Computed values

| Crystal | Symmetry | System | Theory | Remark | Result |
|---|---|---|---|---|---|
| monoclinic LiYO2 | P21/c | -2.4% uniaxial strain along [010] | DFT (PBEsol) | - | calculated energy gap 4.2 eV |
| Ba₂SrTi₃O₉ | Cmmm | -2.4% [100] uniaxial strain | DFT (r2SCAN) | - | strain energy 7.290 meV per atom; uniaxial stress (tension positive) -7.600 GPa |
| WSeTe | P6̄m2 | - | r2SCAN+D3(BJ) | without LO-TO splitting | highest phonon wavenumber at q = 0 (without LO–TO splitting) 298 1/cm |
| Cd₅ZnS₅Se | P3m1 | - | HSE06@PBE | - | calculated energy gap 1.5 eV |
| ScCu | Pm3̄m | keeping the ScAg lattice | MACE-MPA-0 (machine-learned potential) | - | polycrystalline longitudinal elastic wave velocity vl 4.411 km/s; polycrystalline transverse sound velocity 2.665 km/s; Debye temperature (elastic) 320.7 K |
| Ga₃AlP₃Sb | P3m1 | +3% equibiaxial strain in (101̄0) | hybrid DFT (HSE06) | doubtful: the step to a band edge, which was taken from another method's bands, may not hold here | calculated energy gap 0.0 eV |
| Ga₅ScN₆ | P3m1 | - | DFT (PBEsol) | - | hole effective mass mh* harmonically averaged over directions 0.527 m_0 |
| TiBiFe₂O₆ | R3 | at 3 GPa | PET-OMat-S (machine-learned potential) | - | volume per atom 12 Å³ per atom |